{"formula": "LiPdCd2", "sg": "Fm-3m", "xc": "r²SCAN", "Bader partial charge averaged over Li sites [e]": 0.86, "Bader partial charge averaged over Pd sites [e]": -0.79, "Bader partial charge averaged over Cd sites [e]": -0.03}
{"formula": "monoclinic Ca2Ag7Al3", "sg": "P2/m", "xc": "r²SCAN", "Bader partial charge averaged over Ca sites [e]": 1.44, "Bader partial charge averaged over Ag sites [e]": -0.75, "Bader partial charge averaged over Al sites [e]": 0.79}
{"formula": "tetragonal Y2ScGaN", "sg": "P4/mmm", "xc": "r²SCAN", "Bader partial charge averaged over Y sites [e]": 1.52, "Bader partial charge averaged over Sc sites [e]": 1.41, "Bader partial charge averaged over Ga sites [e]": -2.37, "Bader partial charge averaged over N sites [e]": -2.10}
{"formula": "monoclinic Rb6Si2OS6", "sg": "P21/c", "xc": "r²SCAN+rVV10", "Bader partial charge averaged over Rb sites [e]": 0.81, "Bader partial charge averaged over Si sites [e]": 2.88, "Bader partial charge averaged over O sites [e]": -1.72, "Bader partial charge averaged over S sites [e]": -1.49}